Calculated properties

Task: estimate the r2SCAN+rVV10 result for rock-salt lead polonide (100) (PbPo termination above PbPo, from the bulk band edges).
Answer: conduction band minimum below the vacuum level 4.18 eV

Q: What does HSE06 hybrid DFT give for a (100) slab of triclinic potassium peroxodisulfate (K₂S₂O₈) (space group P1̄, No. 2) (K termination above O, from the bulk band edges)?
A: The conduction band minimum below the vacuum level is 1.61 eV.

Task: estimate the HSE06 hybrid DFT result for hexagonal Fe₂BP₃O₁₂ (101̄2) (space group P6₃/m, No. 176) (O termination above half a plane of O, half a plane of O, half a plane of O, P, P, Fe and 2 O, from the bulk band edges).
Answer: conduction band minimum below the vacuum level 6.64 eV

Q: What does r2SCAN meta-GGA give for orthorhombic bismuth aluminum oxide Bi₃AlO₆ (130) (space group Cmc2₁, No. 36) (O termination above Bi, from the bulk band edges)?
A: The conduction band minimum below the vacuum level is 2.48 eV.

Task: estimate the r2SCAN meta-GGA result for the (100) surface of Ba2YNbO6 (space group Fm-3m) (ending in YNbO4 over O, from the bulk band edges).
Answer: conduction band minimum below the vacuum level 1.94 eV

Task: estimate the HSE06 hybrid DFT result for rhombohedral gold indium oxide AuInO₂ (011̄5) (space group R3̄m, No. 166) (half a plane of Au termination above O, from the bulk band edges).
Answer: conduction band minimum below the vacuum level 4.34 eV

Task: estimate the r2SCAN+rVV10 result for monoclinic C₁₅H₁₀AgN₅O₄ (001) (space group P2₁, No. 4) (H (out of CH) termination above H, C, C (out of CH) and H, from the bulk band edges).
Answer: conduction band minimum below the vacuum level 2.46 eV

Task: estimate the r2SCAN meta-GGA result for trigonal barium palladium tungsten oxide BaPdWO₆ (0001) (space group P312, No. 149) (half a plane of Ba termination above 3 O, from the bulk band edges).
Answer: conduction band minimum below the vacuum level 1.95 eV

Q: What does HSE06 hybrid DFT give for the (110) surface of CuZn2GaS4 (space group I-42m) (ending in CuGaS2 over Zn2S2, from the bulk band edges)?
A: The conduction band minimum below the vacuum level is 3.56 eV.

Task: estimate the r2SCAN+rVV10 result for triclinic calcium bismuth fluoride CaBi₂F₁₂ (010) (space group P1̄, No. 2) (2 F termination above Bi, 4 F and Ca, from the bulk band edges).
Answer: conduction band minimum below the vacuum level 8.03 eV

Q: What does HSE06 hybrid DFT give for rhombohedral barium calcium ruthenium oxide Ba₃CaRuO₆ (011̄2) (space group R3̄c, No. 167) (O termination above BaCa, from the bulk band edges)?
A: The conduction band minimum below the vacuum level is 1.75 eV.

Task: estimate the HSE06 hybrid DFT result for wurtzite zinc monoselenide (101̄0) (ZnSe termination above ZnSe, from the bulk band edges).
Answer: conduction band minimum below the vacuum level 3.83 eV
In experiments on ZnSe (F-43m), the electron affinity is 4.1 eV.

Q: What does HSE06 hybrid DFT give for rhombohedral manganese scandium tin oxide MnSc₂SnO₆ (011̄2) (space group R3, No. 146) (O termination above O and 2 Sc, from the bulk band edges)?
A: The conduction band minimum below the vacuum level is 1.67 eV.

Task: estimate the r2SCAN meta-GGA result for the (100) surface of BaAg2O2 (space group I41/amd) (ending in half a plane of Ag over BaAgO2, from the bulk band edges).
Answer: conduction band minimum below the vacuum level 2.00 eV

Q: What does r2SCAN meta-GGA give for a (110) slab of cubic thulium sesquioxide (Tm₂O₃) (space group Ia3̄, No. 206) (TmO₂ termination above O, 2 Tm, O, TmO₂, Tm, 3 O, 2 Tm, 3 O, Tm, TmO₂, O, 2 Tm, O, TmO₂, Tm and 3 O, from the bulk band edges) (remark: 4f levels left out)?
A: The conduction band minimum below the vacuum level is 0.85 eV.

Q: What does r2SCAN+rVV10 give for monoclinic Ba₂GeTe₂Se₂ (101̄) (space group P2₁/m, No. 11) (Ba termination above Te, from the bulk band edges)?
A: The conduction band minimum below the vacuum level is 3.11 eV.

Task: estimate the HSE06 hybrid DFT result for rhombohedral barium strontium vanadium oxide BaSr₂V₂O₈ (0001) (space group R3̄m, No. 166) (Sr termination above 3 O, from the bulk band edges).
Answer: conduction band minimum below the vacuum level 0.48 eV

Q: What does HSE06 hybrid DFT give for a (110) slab of cubic trizinc dinitride (Zn₃N₂) (space group Ia3̄, No. 206) (Zn₂N termination above Zn₂N₂, from the bulk band edges)?
A: The conduction band minimum below the vacuum level is 3.48 eV.

Task: estimate the HSE06 hybrid DFT result for B1 calcium monosulfide (100) (CaS termination above CaS, from the bulk band edges).
Answer: conduction band minimum below the vacuum level 1.99 eV

Task: estimate the HSE06 hybrid DFT result for the (101) surface of BaCuSeF (space group P4/nmm) (ending in Ba over CuF, from the bulk band edges).
Answer: conduction band minimum below the vacuum level 0.14 eV

Q: What does HSE06 hybrid DFT give for the (110) surface of Ag2GeTe3 (space group Cmc21) (ending in GeTe2 over Ag, from the bulk band edges)?
A: The conduction band minimum below the vacuum level is 4.62 eV.

Task: estimate the r2SCAN meta-GGA result for a (010) slab of monoclinic aluminum orthotantalate (AlTaO₄) (space group C2/m, No. 12) (AlTaO₄ termination above AlTaO₄, from the bulk band edges).
Answer: conduction band minimum below the vacuum level 2.64 eV

Q: What does HSE06 hybrid DFT give for monoclinic Cr(BF₄)₂ (110) (space group C2/c, No. 15) (F termination above 3 F, from the bulk band edges)?
A: The conduction band minimum below the vacuum level is 4.33 eV.

Task: estimate the r2SCAN meta-GGA result for the (100) surface of CuIn2PS2 (space group I-4m2) (ending in CuIn2PS2 over CuIn2PS2, from the bulk band edges).
Answer: conduction band minimum below the vacuum level 4.70 eV

Task: estimate the r2SCAN meta-GGA result for the (100) surface of BeTe (space group F-43m) (ending in half a plane of Be over Te, from the bulk band edges).
Answer: conduction band minimum below the vacuum level 2.82 eV

Q: What does HSE06 hybrid DFT give for a (102̄) slab of monoclinic silver zinc phosphate (AgZnPO₄) (space group P2₁/c, No. 14) (O termination above ZnO, from the bulk band edges)?
A: The conduction band minimum below the vacuum level is 3.96 eV.

Task: estimate the HSE06 hybrid DFT result for tetragonal Al₂TeS₂ (100) (space group I4₁md, No. 109) (Al termination above S and Al₂Te₂S₂, from the bulk band edges).
Answer: conduction band minimum below the vacuum level 2.08 eV

Q: What does HSE06 hybrid DFT give for a (100) slab of monoclinic dibarium trisilicate (Ba₂Si₃O₈) (space group P2₁, No. 4) (O termination above Ba, from the bulk band edges)?
A: The conduction band minimum below the vacuum level is 0.90 eV.

Q: What does r2SCAN meta-GGA give for rhombohedral Sr₂Ca(PO₄)₂ (0001) (space group R3̄m, No. 166) (Sr termination above 3 O, from the bulk band edges)?
A: The conduction band minimum below the vacuum level is -2.08 eV.

Task: estimate the HSE06 hybrid DFT result for orthorhombic bismuth copper palladium sulfide BiCuPdS₃ (010) (space group P2₁2₁2₁, No. 19) (BiCuPdS₃ termination above BiCuPdS₃, pattern: 2 of 2 that end so, from the bulk band edges).
Answer: conduction band minimum below the vacuum level 4.46 eV

Q: What does HSE06 hybrid DFT give for tetragonal Cu₂BeSiS₄ (001) (space group I4̄2m, No. 121) (half a plane of Cu termination above 2 S, from the bulk band edges)?
A: The conduction band minimum below the vacuum level is 2.29 eV.

Q: What does r2SCAN meta-GGA give for orthorhombic zinc indium aluminum oxide ZnInAlO₄ (010) (space group Cmcm, No. 63) (2 O termination above Zn, from the bulk band edges)?
A: The conduction band minimum below the vacuum level is 5.61 eV.